Simulation summary

Compound; Symmetry; System; Theory; Result
Ca6Bi2S9; C2/c; -; r2SCAN+rVV10; "density 3.80 g/cm³; energy above competing phases 41 meV/atom; cohesive energy 4.56 eV/atom"
Li3NbO4; Pnma; -; HSE06; theoretical band gap 6.88 eV
dimolybdenum phosphide (Mo₂P); P2₁/m; -; r2SCAN; magnetic moment 0.00 μB/atom
SrCa₃Zr₁₆C₁₂N₈; R3̄m; (011̄5)-oriented surface; RPBE; adsorption energy of N by RPBE -0.50 eV
KTi₆Ru₆Al₂Bi₂; P4̄m2; -; r2SCAN; volume 18.4 Å³/atom
PbZr₂O₆; P2₁/c; (311̄)-oriented surface, on: anion; r2SCAN; adsorption energy of H on an anion -2.04 eV
LaNb₃O₆; P6̄2m; -; r2SCAN; "shear modulus 90 GPa; Young's modulus 228 GPa"
TaIrAs; Pnma; (110)-oriented surface; r2SCAN; surface energy 0.83 J/m2